DFT results

1. clean InAs(001)-β2(2×4), reaction Ga(C2H5)3(g) → Ga(C2H5)2* + C2H5* (dissociative adsorption) at the two atoms of one dimer (bare As and bare As), the dimer is a top one, 2.96 nm² cell: r²SCAN+rVV10 transition-state interatomic distance of the Ga–As bond made in the reaction 4.20 Å, transition-state interatomic distance of the C–As bond made in the reaction 2.35 Å, d(Ga–C) at the TS (bond cleaved) 2.46 Å, lower bound on the imaginary frequency of the transition state 164 cm^-1